DFT results

amorphous InGaZnO4 quenched at 270 K/ps, O atom (of those within 4 Å) whose 1s level changes most at an O vacancy holding one H (charge +1)
functional: LAK on r²SCAN geometries
remark: such values missed their lab check; a learned potential made the glass; some sites include a lasting rearrangement of the glass
site-averaged magnitude of C_Q for ¹⁷O (24 sites): 3.69 MHz
minimum magnitude of the ¹⁷O quadrupolar coupling constant C_Q over 24 sites: 0.79 MHz
highest absolute value of C_Q(¹⁷O) across 24 sites: 6.32 MHz
¹⁷O NQCC (C_Q) magnitude scatter (1σ, N = 24 sites): 1.53 MHz
average absolute ¹⁷O quadrupole coupling constant C_Q for the 3 sites where O is bonded to 1 Ga and 2 Zn: 3.65 MHz
average absolute ¹⁷O quadrupole coupling constant C_Q for the 3 sites where O is bonded to 2 In and 1 Ga: 5.34 MHz

In-Ga-Zn oxide (amorphous, 2:3:1 metal atomic ratio), O atom (of those within 4 Å) whose 1s level changes most at an O vacancy (charge 0)
functional: HSE06 on r²SCAN geometries
remark: such values missed their lab check; a learned potential made the glass; some sites may ionize in a larger cell
site-averaged magnitude of C_Q for ¹⁷O (7 sites): 4.26 MHz
minimum magnitude of the ¹⁷O quadrupolar coupling constant C_Q over 7 sites: 3.14 MHz
highest absolute value of C_Q(¹⁷O) across 7 sites: 5.84 MHz
¹⁷O NQCC (C_Q) magnitude scatter (1σ, N = 7 sites): 0.94 MHz

In-Ga-Zn oxide (amorphous, 1:3:6 metal atomic ratio), O atom (of those within 4 Å) whose 1s level changes most at an O vacancy (charge +2)
functional: LAK on r²SCAN geometries
remark: such values missed their lab check; a learned potential made the glass; some sites aren't minima in HSE06; some sites include a lasting rearrangement of the glass
size of the quadrupole coupling C_Q of ¹⁷O (mean over the 4 sites where it's bonded to 1 In, 1 Ga and 2 Zn): 2.61 MHz

In-Ga-Zn oxide (amorphous, 1:3:2 metal atomic ratio), O atom (of those within 4 Å) whose 1s level changes most at an O vacancy (charge +2)
functional: r2SCAN
remark: such values missed their lab check; a learned potential made the glass; some sites include a lasting rearrangement of the glass
site-averaged magnitude of C_Q for ¹⁷O (19 sites): 4.32 MHz
minimum magnitude of the ¹⁷O quadrupolar coupling constant C_Q over 19 sites: 1.90 MHz
highest absolute value of C_Q(¹⁷O) across 19 sites: 6.33 MHz
¹⁷O NQCC (C_Q) magnitude scatter (1σ, N = 19 sites): 1.27 MHz
average absolute ¹⁷O quadrupole coupling constant C_Q for the 5 sites where O is bonded to 2 Ga and 1 Zn: 4.62 MHz
size of the quadrupole coupling C_Q of ¹⁷O (mean over the 3 sites where it's bonded to 3 Ga): 4.98 MHz